| crystal | space group | method | result |
|---|---|---|---|
| CePtAl5 | P4/mmm | r2SCAN | states at the Fermi level per eV per atom of its element (Ce 5d) 0.32; states at the Fermi level per eV per atom of its element (Ce 4f) 1.54; states at the Fermi level per eV per atom of its element (Pt 5d) 0.088; states at the Fermi level per eV per atom of its element (Al 3p) 0.18 |
| ZnAl | Cm | r2SCAN | states at the Fermi level per eV per atom of its element (Zn 3d) 0.012; states at the Fermi level per eV per atom of its element (Al 3p) 0.28 |
| Ba2CaAg2 | P4/mbm | r2SCAN | states at the Fermi level per eV per atom of its element (Ba 5d) 0.81; states at the Fermi level per eV per atom of its element (Ca 3d) 0.50; states at the Fermi level per eV per atom of its element (Ag 4d) 0.021 |
| YGa4Al | Pmma | r2SCAN | states at the Fermi level per eV per atom of its element (Y 4d) 0.45; states at the Fermi level per eV per atom of its element (Ga 4s) 0.072; states at the Fermi level per eV per atom of its element (Ga 4p) 0.22; states at the Fermi level per eV per atom of its element (Al 3p) 0.16 |
| Hg2CrTa2Se6 | C2/m | r2SCAN+rVV10 | states at the Fermi level per eV per atom of its element (Hg 5d) 0.001; states at the Fermi level per eV per atom of its element (Cr 3d) 0.19; states at the Fermi level per eV per atom of its element (Ta 5d) 0.76; states at the Fermi level per eV per atom of its element (Se 4p) 0.089 |
| CaGa2Si2 | P-3m1 | r2SCAN | states at the Fermi level per eV per atom of its element (Ca 3d) 0.11; states at the Fermi level per eV per atom of its element (Ga 4s) 0.072; states at the Fermi level per eV per atom of its element (Ga 4p) 0.061; states at the Fermi level per eV per atom of its element (Si 3p) 0.14 |
| La2Rh3PdSn2 | P3m1 | r2SCAN | states at the Fermi level per eV per atom of its element (La 5d) 0.53; states at the Fermi level per eV per atom of its element (La 4f) 0.057; states at the Fermi level per eV per atom of its element (Rh 4d) 0.39; states at the Fermi level per eV per atom of its element (Pd 4d) 0.16; states at the Fermi level per eV per atom of its element (Sn 5s) 0.026; states at the Fermi level per eV per atom of its element (Sn 5p) 0.48 |
| BaPt2In2 | P4/nmm | r2SCAN | states at the Fermi level per eV per atom of its element (Ba 5d) 0.49; states at the Fermi level per eV per atom of its element (Pt 5d) 0.29; states at the Fermi level per eV per atom of its element (In 5s) 0.096; states at the Fermi level per eV per atom of its element (In 5p) 0.59 |
| Ba4Cu3Ag | Pmm2 | r2SCAN | states at the Fermi level per eV per atom of its element (Ba 5d) 0.97; states at the Fermi level per eV per atom of its element (Cu 3d) 0.057; states at the Fermi level per eV per atom of its element (Ag 4d) 0.032 |
| Y3PdGa3Si2 | P-62m | r2SCAN | states at the Fermi level per eV per atom of its element (Y 4d) 0.51; states at the Fermi level per eV per atom of its element (Pd 4d) 0.30; states at the Fermi level per eV per atom of its element (Ga 4s) 0.092; states at the Fermi level per eV per atom of its element (Ga 4p) 0.21; states at the Fermi level per eV per atom of its element (Si 3p) 0.16 |
| PdPt2Cu | P4/mmm | r2SCAN | states at the Fermi level per eV per atom of its element (Pd 4d) 1.64; states at the Fermi level per eV per atom of its element (Pt 5d) 1.49; states at the Fermi level per eV per atom of its element (Cu 3d) 0.58 |
| ZrPdAuGa | F-43m | r2SCAN | states at the Fermi level per eV per atom of its element (Zr 4d) 0.74; states at the Fermi level per eV per atom of its element (Pd 4d) 0.21; states at the Fermi level per eV per atom of its element (Au 5d) 0.12; states at the Fermi level per eV per atom of its element (Ga 4s) 0.026; states at the Fermi level per eV per atom of its element (Ga 4p) 0.31 |
| Mg3Pt12Al | P4/mmm | r2SCAN | states at the Fermi level per eV per atom of its element (Pt 5d) 0.86; states at the Fermi level per eV per atom of its element (Al 3p) 0.12 |
| Sc3NiPd | P21/m | r2SCAN | states at the Fermi level per eV per atom of its element (Sc 3d) 1.03; states at the Fermi level per eV per atom of its element (Ni 3d) 0.30; states at the Fermi level per eV per atom of its element (Pd 4d) 0.12 |
| V2RuPt2 | C2/m | r2SCAN | states at the Fermi level per eV per atom of its element (V 3d) 1.00; states at the Fermi level per eV per atom of its element (Ru 4d) 0.66; states at the Fermi level per eV per atom of its element (Pt 5d) 0.27 |
| Ag3O | P21/m | r2SCAN | states at the Fermi level per eV per atom of its element (Ag 4d) 0.039; states at the Fermi level per eV per atom of its element (O 2p) 0.19 |
| Ca5Rh2Bi | I4/mcm | r2SCAN | states at the Fermi level per eV per atom of its element (Ca 3d) 0.29; states at the Fermi level per eV per atom of its element (Rh 4d) 0.24; states at the Fermi level per eV per atom of its element (Bi 6s) 0.035; states at the Fermi level per eV per atom of its element (Bi 6p) 0.25 |
| MgRh3Ga2 | P6/mmm | r2SCAN | states at the Fermi level per eV per atom of its element (Rh 4d) 0.81; states at the Fermi level per eV per atom of its element (Ga 4s) 0.073; states at the Fermi level per eV per atom of its element (Ga 4p) 0.29 |
| η-Mn3N2 | - | r2SCAN | states at the Fermi level per eV per atom of its element (Mn 3d) 0.33; states at the Fermi level per eV per atom of its element (N 2p) 0.11 |
| Mn4O7F | Pc | r2SCAN+U | states at the Fermi level per eV per atom of its element (Mn 3d) 0.097; states at the Fermi level per eV per atom of its element (O 2p) 0.037; states at the Fermi level per eV per atom of its element (F 2p) 0.010 |
| Zr2Sb | Pnma | r2SCAN | states at the Fermi level per eV per atom of its element (Zr 4d) 0.95; states at the Fermi level per eV per atom of its element (Sb 5s) 0.011; states at the Fermi level per eV per atom of its element (Sb 5p) 0.092 |
| CaMgIr | P-62m | r2SCAN | states at the Fermi level per eV per atom of its element (Ca 3d) 0.27; states at the Fermi level per eV per atom of its element (Ir 5d) 0.41 |
| Sr3Pd3Ga | C2/m | r2SCAN | states at the Fermi level per eV per atom of its element (Sr 4d) 0.35; states at the Fermi level per eV per atom of its element (Pd 4d) 0.14; states at the Fermi level per eV per atom of its element (Ga 4s) 0.060; states at the Fermi level per eV per atom of its element (Ga 4p) 0.68 |
| RuRh2 | I4/mmm | r2SCAN | states at the Fermi level per eV per atom of its element (Ru 4d) 1.00; states at the Fermi level per eV per atom of its element (Rh 4d) 0.80 |